Calculated properties

According to r²SCAN+rVV10, an adatom of Co on free-standing monolayer 1T-SnS2 (remark: the adatom has sunk in, nearly as a split interstitial; not checked against measurements) has a binding energy of the free neutral atom to the sheet (positive if bound) of 4.00 eV.

According to HSE06 hybrid DFT, free-standing 2H-WSe2 monolayer with an adsorbed Ca atom (remark: lacks dispersion, which matters here; not checked against measurements) has a binding energy of the free neutral atom to the sheet (positive if bound) of 0.41 eV.